DFT results

Calculations on Pb2NaRbAs2 (11-20) (P3m1) (8.5 Å film) with AM05 yield a theoretical lowest direct band-gap energy E_dir of 0.349 eV. With r2SCAN, we obtain for PbSnRu (Ima2) a transverse acoustic velocity v_T in polycrystalline form of 2.197 km/s and a Debye temperature (elastic) of 265.9 K. With PBEsol, we obtain for the (10-10) surface of LaScNi2Ga2 (P-3m1) (14.7 Å film) (remark: doubtful: the cells may differ in a second way, such as a distortion that only some of them made, so their differences needn't come from the stated change) an electron work function of 3.70 eV. With PBEsol, we obtain for Zn2Ag3Mg3 (100) (Immm) (6.7 Å film) a DOS near E_F (about ±0.2 eV) of 0.334 states/eV per atom. Calculations on neutral Va_{S} (site 2 of 3) in VMoS3Se (Pmm2) (24-atom cell, from the pure elements) with vdW-DF2 (remark: doubtful: it includes the strain energy of another functional's geometry) yield a ΔE_f of 2.22 eV. With PBEsol, we obtain for Au_{In} in delafossite InAgO2 (1 in 7) a ΔE_sub of 5.01 eV. Calculations on Te_{As} in SnZnPAs (I2_12_12_1) (1 in 8) with r2SCAN yield an a of 5.793 Å, a unit cell dimension b of 5.809 Å, a c-axis length of 11.64 Å, an average nearest-neighbor distance at the 4-coordinate dopant site of 2.770 Å and a per-atom volume change ΔV/V_0 of 2.454 %. Calculations on a (11-20) film of Cu3NiCo (about 7 Å thick, with Ir for the outermost Co) with HSE06 yield a theoretical band gap E_g of 0.00 eV.